Sn3S2Se4 in P-3m1, Cl substituting for Se (site 1 of 2), 1 in 16 by r2SCAN+D3(BJ) -> theoretical highest occupied to lowest unoccupied eigenvalue gap 0.000 eV